Computed values

- amorphous oxide with a metal composition of In:Ga:Zn = 3:1:2, In atom (bonded to 6 O at 2.08 to 2.43 Å), defect-free, quenched sample 7: HSE06 on r²SCAN geometries (remark: such values missed their lab check, which had only other elements; a learned potential made the glass) C_Q(¹¹⁵In) 262 MHz
- low-density amorphous InGaZnO4 (5.24 g/cm³), In atom (bonded to 5 O; 3.90 Å from the defect) at an O vacancy holding one H (charge +1; as H on metal; the missing O was bonded to 1 Ga and 2 Zn; nearest metals Ga at 1.6 Å, Zn at 2.0 Å, Zn at 2.1 Å, Zn at 3.4 Å and Ga at 3.6 Å): LAK on r²SCAN geometries (remark: such values missed their lab check, which had only other elements; a learned potential made the glass) C_Q(¹¹⁵In) -159 MHz
- amorphous In-Ga-Zn oxide (In:Ga:Zn = 10:1:1), In atom (bonded to 5 O at 2.03 to 2.23 Å), defect-free, quenched sample 4: r²SCAN with semicore states (remark: such values missed their lab check, which had only other elements; a learned potential made the glass) C_Q(¹¹⁵In) 85 MHz
- glassy In2O3, In atom (bonded to 5 O; to 6 O without the defect; 2.70 Å from the defect) at an O vacancy holding two H (charge 0; as two H on metals; the missing O was bonded to 4 In; nearest metals In at 2.1 Å, In at 2.4 Å, In at 2.7 Å, In at 2.8 Å and In at 3.5 Å): DFT-r2SCAN (remark: such values missed their lab check, which had only other elements; a learned potential made the glass; includes a lasting rearrangement of the glass) C_Q(¹¹⁵In) 205 MHz, electric field gradient asymmetry parameter 0.53
- amorphous oxide with a metal composition of In:Ga:Zn = 4:2:3, In atom (bonded to 5 O; 3.74 Å from the defect) at interstitial H (charge -1; as H on metal; nearest metals In at 1.7 Å, In at 2.4 Å, In at 3.1 Å, Zn at 3.3 Å and Zn at 3.6 Å): HSE06 on r²SCAN geometries (remark: such values missed their lab check, which had only other elements; a learned potential made the glass; usually not the lowest form at this charge) C_Q(¹¹⁵In) 116 MHz
- amorphous oxide with a metal composition of In:Ga:Zn = 3:2:1, In atom (bonded to 5 O; 3.05 Å from the defect) at interstitial H (charge -1; as H on metal; nearest metals In at 1.7 Å, Zn at 2.8 Å, In at 3.1 Å, Ga at 3.2 Å and Ga at 3.2 Å): DFT-r2SCAN (remark: such values missed their lab check, which had only other elements; a learned potential made the glass; usually not the lowest form at this charge; the sign means little, as η is near 1) C_Q(¹¹⁵In) -251 MHz, electric field gradient asymmetry parameter 0.90
- amorphous ternary oxide containing indium and gallium in a mole ratio of 2 to 1, In atom (neighbours O at 2.09, 2.13, 2.15 and 2.15 Å; H at 1.83 Å; nearest metal Ga at 3.25 Å; 1.83 Å from the defect) at an O vacancy holding one H (charge +1; as H on metal; the missing O was bonded to 2 In and 1 Ga; nearest metals Ga at 1.9 Å, In at 2.0 Å, In at 2.1 Å, Ga at 3.4 Å and In at 3.6 Å): DFT-r2SCAN (remark: such values missed their lab check, which had only other elements; a learned potential made the glass) C_Q(¹¹⁵In) 291 MHz, electric field gradient asymmetry parameter 0.12
- amorphous ternary oxide containing indium and gallium in a mole ratio of 3 to 1, In atom (bonded to 5 O; 3.90 Å from the defect) at an O vacancy (charge +2; the missing O was bonded to 3 In; nearest metals In at 2.2 Å, In at 2.3 Å, In at 2.3 Å, In at 3.6 Å and In at 3.6 Å): DFT-r2SCAN (remark: such values missed their lab check, which had only other elements; a learned potential made the glass; the sign means little, as η is near 1) C_Q(¹¹⁵In) -165 MHz, electric field gradient asymmetry parameter 0.94
- amorphous oxide with a metal composition of In:Ga:Zn = 1:1:2, In atom (bonded to 4 O; to 5 O without the defect; 2.37 Å from the defect) at an O vacancy (charge +2; the missing O was bonded to 2 In and 2 Zn; nearest metals Zn at 2.0 Å, In at 2.4 Å, In at 2.4 Å, Zn at 3.0 Å and Ga at 3.4 Å): HSE06 on r²SCAN geometries (remark: such values missed their lab check, which had only other elements; a learned potential made the glass; includes a lasting rearrangement of the glass) C_Q(¹¹⁵In) 569 MHz
- amorphous ternary oxide containing indium and zinc in a mole ratio of 5 to 1, In atom (bonded to 5 O at 2.07 to 2.38 Å), defect-free, quenched sample 1: HSE06 on r²SCAN geometries (remark: such values missed their lab check, which had only other elements; a learned potential made the glass) C_Q(¹¹⁵In) -245 MHz
- amorphous oxide with a metal composition of In:Ga:Zn = 5:1:6, In atom (bonded to 5 O; 3.45 Å from the defect) at interstitial H (charge -1; as H on metal; nearest metals Zn at 1.6 Å, Zn at 1.7 Å, In at 2.7 Å, In at 3.4 Å and Ga at 3.6 Å): HSE06 on r²SCAN geometries (remark: such values missed their lab check, which had only other elements; a learned potential made the glass; usually not the lowest form at this charge; includes a lasting rearrangement of the glass) C_Q(¹¹⁵In) 385 MHz
- amorphous oxide with a metal composition of In:Ga:Zn = 4:1:1, In atom (bonded to 6 O at 2.06 to 2.48 Å), defect-free, quenched sample 1: r²SCAN with semicore states (remark: such values missed their lab check, which had only other elements; a learned potential made the glass) C_Q(¹¹⁵In) 321 MHz
- amorphous ternary oxide containing indium and gallium in a mole ratio of 1 to 1, In atom (bonded to 5 O at 2.13 to 2.34 Å), defect-free, quenched sample 3: HSE06 on r²SCAN geometries (remark: such values missed their lab check, which had only other elements; a learned potential made the glass) C_Q(¹¹⁵In) 301 MHz
- amorphous oxide with a metal composition of In:Ga:Zn = 1:2:1, In atom (bonded to 6 O; 3.63 Å from the defect) at an O vacancy holding one H (charge -1; as H on metal; the missing O was bonded to 3 Ga; nearest metals Ga at 1.4 Å, Zn at 2.0 Å, Ga at 2.3 Å, Zn at 3.0 Å and Ga at 3.2 Å): LAK on r²SCAN geometries (remark: such values missed their lab check, which had only other elements; a learned potential made the glass; metals trap two of the electrons, and in HSE06 such forms are almost never as stable as charge +1; the sign means little, as η is near 1) C_Q(¹¹⁵In) 192 MHz
- amorphous oxide with a metal composition of In:Ga:Zn = 2:1:3, In atom (bonded to 6 O at 2.05 to 2.38 Å), defect-free, quenched sample 1: LAK on r²SCAN geometries (remark: such values missed their lab check, which had only other elements; a learned potential made the glass; the sign means little, as η is near 1) C_Q(¹¹⁵In) -304 MHz
- amorphous oxide with a metal composition of In:Ga:Zn = 2:1:1, In atom (neighbours O at 2.09, 2.12, 2.21 and 2.23 Å; H at 1.74 Å; nearest metal Zn at 3.28 Å; 1.74 Å from the defect) at interstitial H (charge -1; as H on metal; nearest metals In at 1.7 Å, Zn at 2.3 Å, Ga at 3.0 Å, In at 3.4 Å and In at 3.4 Å): LAK on r²SCAN geometries (remark: such values missed their lab check, which had only other elements; a learned potential made the glass; usually not the lowest form at this charge) C_Q(¹¹⁵In) -333 MHz, electric field gradient asymmetry parameter 0.64
- amorphous oxide with a metal composition of In:Ga:Zn = 1:3:2, In atom (with a share of the trapped electrons; neighbours O at 2.20, 2.27 and 2.35 Å; nearest metal Zn at 2.88 Å; 3.05 Å from the defect) at interstitial H (charge -1; as a hydroxyl; nearest metals Ga at 2.4 Å, Zn at 2.5 Å, In at 3.1 Å, Ga at 3.4 Å and Zn at 3.7 Å): DFT-r2SCAN (remark: such values missed their lab check, which had only other elements; a learned potential made the glass; it may ionize in a larger cell; metals trap two of the electrons, and in HSE06 such forms are almost never as stable as charge +1) C_Q(¹¹⁵In) 314 MHz, electric field gradient asymmetry parameter 0.50
- amorphous ternary oxide containing indium and zinc in a mole ratio of 1 to 2, In atom (with a share of the trapped electrons; neighbours O at 2.20, 2.21 and 2.23 Å; H at 2.44 Å; nearest metal In at 2.96 Å; 1.91 Å from the defect) at an O vacancy holding one H (charge -1; as H on metal; the missing O was bonded to 4 In; nearest metals In at 1.9 Å, In at 2.2 Å, In at 2.3 Å, In at 2.7 Å and Zn at 2.9 Å): HSE06 on r²SCAN geometries (remark: such values missed their lab check, which had only other elements; a learned potential made the glass; it may ionize in a larger cell; metals trap two of the electrons, and in HSE06 such forms are almost never as stable as charge +1) C_Q(¹¹⁵In) 295 MHz, electric field gradient asymmetry parameter 0.86
- amorphous In-Ga-Zn oxide (In:Ga:Zn = 1:3:6), In atom (with a share of the trapped electrons; neighbours O at 2.09, 2.18, 2.32, 2.57 and 2.61 Å; nearest metal Zn at 2.78 Å; 1.91 Å from the defect) at an O vacancy (charge 0; the missing O was bonded to 1 In and 2 Zn; nearest metals Zn at 1.6 Å, Zn at 1.7 Å, In at 1.9 Å, Zn at 3.0 Å and Zn at 3.0 Å): HSE06 on r²SCAN geometries (remark: such values missed their lab check, which had only other elements; a learned potential made the glass) C_Q(¹¹⁵In) -334 MHz, electric field gradient asymmetry parameter 0.42
- amorphous In-Zn oxide (In:Zn = 1:3), In atom (bonded to 6 O; 3.48 Å from the defect) at an O vacancy holding two H (charge 0; as two H on metals; the missing O was bonded to 2 In and 2 Zn; nearest metals Zn at 1.9 Å, Zn at 2.3 Å, In at 2.4 Å, In at 2.6 Å and Zn at 2.7 Å): DFT-r2SCAN (remark: such values missed their lab check, which had only other elements; a learned potential made the glass; includes a lasting rearrangement of the glass; the sign means little, as η is near 1) C_Q(¹¹⁵In) -161 MHz, electric field gradient asymmetry parameter 0.93
- amorphous oxide with a metal composition of In:Ga:Zn = 3:1:1, In atom (bonded to 5 O; 2.80 Å from the defect) at interstitial H (charge -1; as H on metal; nearest metals In at 2.0 Å, In at 2.0 Å, In at 2.8 Å, In at 2.9 Å and In at 3.0 Å): DFT-r2SCAN (remark: such values missed their lab check, which had only other elements; a learned potential made the glass; usually not the lowest form at this charge; includes a lasting rearrangement of the glass) C_Q(¹¹⁵In) 236 MHz, electric field gradient asymmetry parameter 0.66
- amorphous oxide with a metal composition of In:Ga:Zn = 1:1:4, In atom (bonded to 4 O; to 5 O without the defect; 2.41 Å from the defect) at an O vacancy (charge 0; the missing O was bonded to 1 In, 1 Ga and 2 Zn; nearest metals Ga at 1.6 Å, Zn at 1.7 Å, In at 2.4 Å, Zn at 2.6 Å and Zn at 3.3 Å): DFT-r2SCAN (remark: such values missed their lab check, which had only other elements; a learned potential made the glass) C_Q(¹¹⁵In) -201 MHz, electric field gradient asymmetry parameter 0.35
- amorphous oxide with a metal composition of In:Ga:Zn = 5:1:3, In atom (bonded to 5 O at 2.00 to 2.25 Å), defect-free, quenched sample 2: DFT-r2SCAN (remark: such values missed their lab check, which had only other elements; a learned potential made the glass) C_Q(¹¹⁵In) -177 MHz, electric field gradient asymmetry parameter 0.87
- amorphous oxide with a metal composition of In:Ga:Zn = 2:2:1, In atom (bonded to 5 O; to 6 O without the defect; 2.85 Å from the defect) at interstitial H (charge -1; as a hydroxyl; nearest metals In at 2.5 Å, Zn at 2.5 Å, In at 2.9 Å, Zn at 3.0 Å and In at 3.2 Å): HSE06 on r²SCAN geometries (remark: such values missed their lab check, which had only other elements; a learned potential made the glass; metals trap two of the electrons, and in HSE06 such forms are almost never as stable as charge +1; includes a lasting rearrangement of the glass) C_Q(¹¹⁵In) -145 MHz